[r²SCAN+rVV10//rev-vdW-DF2] step in which adsorbed HCOOH and adsorbed I react to give adsorbed HCOO and adsorbed HI on Mo(110) (remark: not checked against measurements): reaction energy E_rxn, non-interacting separate adsorbates = 1.43 eV
[optB88-vdW//r²SCAN+rVV10] clean (0001) surface of ruthenium, reaction [C6H17N2Si]* + Ru(tmm)(CO)3 → [C6H17N2Si]Ru(tmm)(CO)2* + CO (Ru(tmm)(CO)3 = tricarbonyl(trimethylenemethane)ruthenium) at a full inhibitor layer of bis(dimethylamino)dimethylsilane (bound by SiMe2(NMe2)2 → SiC6H17N2* + ½ H2; 1.9 per nm²), surface cell area 1.57 nm² (remark: not checked against measurements): adsorbed-product state energy with respect to the isolated reactants = 0.73 eV, E(separated products) − E(separated reactants) = 0.77 eV